Simulation summary

Compound & Symmetry & Case & Theory & Remark & Result \\
\hline
In2Ga4AlSb7 & No. 44 & neutral In-on-Sb antisite (next to 1 Al and 3 Ga), 28 atoms per supercell & DFT-HSE06 & doubtful: the moment doesn't fit the electron count, so bands are partly filled on this k-mesh & computed highest occupied to lowest unoccupied eigenvalue gap 0.000 eV; net spin magnetic moment per cell 1 Bohr magnetons; largest local spin magnetic moment μ_spin 0.099 Bohr magnetons \\
(110) B2 neptunium monotelluride surface & - & 15.7 Å slab & DFT-PBEsol & - & electronic density of states near the Fermi level (within about 0.2 eV) 3.359 states/eV per atom; degree of spin polarisation around E_F 92.61 %; largest local spin magnetic moment μ_spin 4.164 Bohr magnetons \\
(110) TaOsSb surface & No. 216 & 13.1 Å slab & HSEsol & - & electron affinity (EA) 4.15 eV \\
(100) ZrIrAs surface & No. 44 & 8.3 Å slab & DFT-PBEsol & - & surface energy per unit area 1.91 J/m² \\
AuCuIn & - & (001) slab, about 14 Å thick, orientation given in the ordered crystal's axes, with aluminum in place of the outermost indium & DFT-HSE06 & - & computed energy band gap 0.00 eV \\
NbRh & No. 123 & Pb atom occupying a Nb lattice site, 1 out of 16 & DFT-PBEsol & doubtful & substitutional energy 0.98 eV \\
(101) SrCo2Sb2 surface & No. 139 & 12.0 Å slab & BEEF-vdW & doubtful & vacuum work function 4.62 eV \\
PdZrMoSe6 & No. 8 & neutral interstitial B atom, 27-atom cell, chemical potentials of the pure elements & PET-MAD-S 1.6 (machine-learned potential) & doubtful: it includes the strain energy of another functional's geometry & formation enthalpy 1.15 eV \\
Fe6PtPdNi2 & P4mm & (110) surface, 5.6 Å film & DFT-r2SCAN & - & computed energy band gap 0.00 eV \\
Ni5AsTe2 & - & Bi atom occupying an As lattice site in a sheet, 1 out of 4 & MS-PBEl & doubtful: it includes the strain energy of another functional's geometry & substitutional energy 0.90 eV \\
tetragonal antiperovskite Li2HOCl & - & nanosheet, layer count 1 & r2SCAN+rVV10 & doubtful & VBM depth below vacuum 8.93 eV \\
RbK2Nb3O9 & P3m1 & - & DFT-r2SCAN & doubtful & m_h* (harmonic average over directions) 1.706 m_0 \\
(11-20) BaZrNb2O8 surface & No. 164 & 8.8 Å slab & DFT-PBEsol & - & vacuum work function 5.24 eV \\
(110) IrCo7Ni2 surface & No. 12 & 9.8 Å slab & MACE-MPA-0 (machine-learned potential) & - & surface energy per unit area 2.53 J/m² \\
K2BaSnI6 & No. 146 & Rb atom occupying a K lattice site (site 1 of 2), 1 out of 6 & DFT-r2SCAN & - & substitutional energy -0.05 eV \\
Sc4Rh8Zn2InGe & No. 12 & - & DFT-PBEsol & - & electronic density of states near the Fermi level (within about 0.4 eV) 0.267 states/eV per atom; Voigt–Reuss–Hill shear modulus 78.33 GPa; Young's modulus (Voigt–Reuss–Hill average) 204.8 GPa; ω_max(Γ) of the simulation cell 275.5 cm-1; alloy formation enthalpy from the R-3m parent compounds Sc2Rh4ZnIn and Sc2Rh4ZnGe -3.139 meV atom⁻¹; Poisson's ratio from the Hill-averaged bulk and shear moduli 0.307 \\